Calculated properties

the TiAl3(2 1 3) surface (space group I4/mmm, No. 139) (outer planes as cut: Ti/Al/Al/Al at depths of 0.0/0.4/0.7/1.1 Å, axes: 3.8 × 3.8 × 8.6 Å) was studied in RPBE//rev-vdW-DF2 (remark: not checked against measurements), where its work function equals 3.58 eV.